Simulation summary

Task: estimate the DFT (r2SCAN) result for neutral interstitial N in Ir2Sr in Fd-3m, no. 227 (supercell size: 24 atoms).
Answer: maximum atomic displacement in the host lattice 0.340 Å

Task: estimate the DFT (r2SCAN) result for Pd substituting for Ni (site 4 of 4) in Ni7Pt in C2/m, no. 12 (7.14% Pd doping).
Answer: average DOS within approximately ±0.4 eV of the Fermi level 1.109 states/eV per atom, spin polarization P close to the Fermi level -71.92 %, net μ_spin per cell 10.95 μ_B and largest local magnetic moment (spin contribution) 0.888 μ_B

Q: What does DFT (LDA) give for Al substituting for Ge (site 2 of 2) in Ge3N4 in P31c, no. 159 (1 of 12 replaced) (remark: doubtful: the moment doesn't fit the electron count, so bands are partly filled on this k-mesh)?
A: The net μ_spin per cell is 0.502 μ_B and the largest local magnetic moment (spin contribution) is 0.129 μ_B.

Q: What does r²SCAN+D3(BJ) give for the Th3Y (111) surface in Pm-3m, no. 221 (11.5 Å slab)?
A: The average DOS within approximately ±0.2 eV of the Fermi level is 1.214 states/eV per atom.

Task: estimate the SevenNet-0 (machine-learned potential) result for CrNbLa2Ge6 in P-3m1, no. 164.
Answer: formation energy from the elements -0.6 eV/atom

Task: estimate the DFT (PBEsol) result for Al3Ga3As2N4 in Cm, no. 8.
Answer: volume 14 Å3/atom

Task: estimate the DFT (LDA) result for a freestanding sheet of Sc3BiSeTe5 in Cm, no. 8 (1-layer slab).
Answer: formation energy from the elements -0.9 eV/atom

Q: What does AM05 give for the TaAlCSi (11-20) surface in R3m, no. 160 (4.5 Å slab)?
A: The work function Φ is 3.9 eV.

Q: What does MACE-MPA-0+D3(BJ) (machine-learned potential) give for Ta2O5 in Cmmm?
A: The formation energy from the elements is -3.0 eV/atom.
When Ta2O5 (phase not stated) is measured, the formation enthalpy is -2060 kJ/mol.

Task: estimate the hybrid DFT (HSE06) result for a slab model of the (001) surface of SrSi2 (ca. 8 Å thick, outermost silicon exchanged for germanium).
Answer: calculated band gap 0.0 eV

Task: estimate the PET-MAD-S 1.6 (machine-learned potential) result for AgCuAl in P3m1 (remark: without LO-TO splitting).
Answer: top zone-centre optical mode 298 1/cm

Q: What does DFT (PBEsol) give for Na2Zn2AsSb in P4mm?
A: The formation energy from the elements is -0.3 eV/atom.